Fm-3m Ag(110) on P42/mnm SnO2(100), fit 2 was studied in r2SCAN+rVV10, where its shortest nearest-neighbour distance across the interface equals 2.25 Å and its dipole-induced potential shift at the interface equals -1.83 eV. the rhombohedral TlBiS2 (10-14)/cubic ZnGa2O4 (100) interface was studied in r2SCAN+rVV10, where its shortest nearest-neighbour distance across the interface equals 2.20 Å.